First-principles data

| Compound | Symmetry | Case | Theory | Remark | Result |
|---|---|---|---|---|---|
| calcium rhodium boride CaRh₂B₂ | Fddd, No. 70 | r2SCAN-optimized geometry with lattice parameters a < b < c | r2SCAN + SOC + Boltzmann transport with a constant mean free path | the same calculation in r2SCAN missed its lab check | initial slope dρ_H/dB of the ordinary Hall resistivity for B ∥ a at 295 K (negative if electron-like) 22.4 ×10⁻¹⁰ m³/C; weak-field ordinary Hall coefficient at 295 K with the magnetic field along the b axis 6.18 ×10⁻¹⁰ m³/C; ordinary part of the weak-field Hall coefficient at 295 K for H//c (R_H < 0 if electron-like) -5.23 ×10⁻¹⁰ m³/C; ordinary Hall effect (OHE) coefficient averaged over orientations at 295 K (weak field, negative for electrons) 7.78 ×10⁻¹⁰ m³/C |
| gaseous butylamine (BuNH2) | - | N atom (bonded to 2 H and C), free gas-phase molecule | HSE06 ΔSCF on r2SCAN+rVV10 geometries | - | N 1s binding energy (referenced to the vacuum level, calibrated to one measured line) 404.79 eV; N 1s binding energy shift relative to N bonded to 3 H in gas-phase NH₃ -0.73 eV |
| Ga3≡N• dangling bond near the Al₂O₃/Al₀.₂₅Ga₀.₇₅N(0001) interface | - | 1.0 Å into the Al0.25Ga0.75N from interface 2, the N face, (000-1), of Al0.25Ga0.75N against Al2O3, total charge +1, reaction: among the atoms of N-H + H on an anion, a step that breaks N-H and O-H and forms N-H and O-H | HSE06 | one path at one site in one model; not checked against measurements | ΔE of the initial state vs. lone neutral DB, free H₂ and one hole at E_VBM(Al₀.₂₅Ga₀.₇₅N) -4.17 eV; final-state energy relative to the isolated neutral dangling bond, gas-phase H₂ and a hole at the Al₀.₂₅Ga₀.₇₅N VBM -4.17 eV |
| dissociation of adsorbed MoO₂F₂ into adsorbed MoOF₂ and O on Mo(110) | - | - | harmonic transition-state theory on RPBE//rev-vdW-DF2 | it probably has a faster way to split | log10 of the forward rate constant in s⁻¹ at 200 °C 10.8; log10 of the forward rate constant in s⁻¹ at 300 °C 11.2; log10 of the forward rate constant in s⁻¹ at 400 °C 11.4; log10 of the reverse rate coefficient in s⁻¹ per surface site at 300 °C, for unit coverages of the reacting species 7.5; log10 of the reactive sticking coefficient at 300 °C 0.0 |
| diamond (carbon) | - | Cu at a substitutional site, charge state 0, 3 unpaired spins, defect concentration 1e20 cm⁻³ | r2SCAN + T-matrix and Boltzmann transport | this method missed its lab check; leaves out scattering by the defect's spin or reorientation | κ_ph at 300 K for a 20 nm phonon-boundary scattering length 63.4 W m-1 K-1; κ_ph at 300 K for a 100 nm phonon-boundary scattering length 173 W m-1 K-1; κ_ph at 300 K for a 1000 nm phonon-boundary scattering length 335 W m-1 K-1 |
| atomic H adsorbed on GaN(0001), with three F for every four top Ga atoms | - | surface coverage 0.95 /nm² | r2SCAN+rVV10 | distant slab atoms move, so it may depend on the cell's size; the slab has an unscreened polarization field; a bond of the surface opens | shortest adsorbate–surface H–N distance 1.03 Å |
| the reaction CHCHCHCHCH* + O* → CHCHCHCCH* + OH* on Cu(111) | - | - | rev-vdW-DF2 | not checked against measurements | ΔE_rxn (species adsorbed separately) -0.13 eV |
| gas-phase ion-pair formation e⁻ + La(OMe)2 → La(OMe)⁺ + OCH3⁻ + e⁻ | - | - | ωB97M-V//ωB97X-D3(BJ) | not checked against measurements | thermochemical threshold E_th(0 K) 8.35 eV |
| (101) surface of α-cristobalite SiO₂ with a single-silanol density of 4.9 nm⁻² | - | Ga atom (bonded to 3 F, and to O of the surface) of intact adsorbed GaF3, at a coverage of 0.61/nm² | r2SCAN on r2SCAN+rVV10 geometries | - | ground-state q_Bader(Ga) 2.06 e; q_Bader(Ga) with the core hole (hole charge included) 2.53 e; ΔN_Bader of the adsorbate (core-hole state minus ground state, overestimates charge transfer) 0.17 |
| low-density non-crystalline InGaZnO₄ (mass density 5.24 g/cm³) | - | Zn atom (neighbours O at 1.88, 1.92, 2.03 and 2.16 Å; nearest metal In at 3.09 Å; 3.86 Å from the defect) at an O vacancy (charge +2; the missing O was bonded to 3 In and 1 Zn; nearest metals In at 2.4 Å, In at 2.6 Å, Zn at 2.8 Å, In at 3.2 Å and Zn at 3.3 Å) | LAK ΔSCF on r2SCAN geometries | not checked against measurements; a learned potential made the glass; includes a lasting rearrangement of the glass; without the cell's charged background, about 0.2 eV higher per unit of positive charge | ΔBE(Zn 2p) relative to the Zn mean in the defect-free film -0.75 eV |
| (0001) surface of β-Si₃N₄ with NH₂ and NH coverages of 6.0 and 6.0 nm⁻² | - | Si atom (in C5H13O2Si; bonded to 2 O and C, and to N of the surface) of the adsorbed product of the step N-H* + Si(nPr)(OMe)3 → N-Si(nPr)(OMe)2* + MeOH, at a coverage of 0.67/nm² | r2SCAN+rVV10 | the product may have lower forms | Si-O bond length (min) 1.64 Å; longest Si–O bond length 1.66 Å; d_Si-C 1.86 Å; Si(adsorbate)-N(surface) bond distance 1.70 Å; height z (z = 0 at the top heavy atom of the adsorbate-free surface) 1.7 Å |
| O at the Cu(111)/TiN(111) coincidence interface with Ti-terminated TiN | - | one solute per 0.66 nm² of interface, lattice-matched at 4:3 surface cells with a 30° twist, mismatch strain of -2.4% and -2.4% taken up by TiN | RPBE | the same calculation in r2SCAN missed its lab check; an idealized interface, with no sites tried inside the TiN; the conductor would break within itself first | Δ(2γ_int) per solute atom in the Rice-Wang model, solute on the Cu fracture surface (negative = embrittling) 1.04 eV |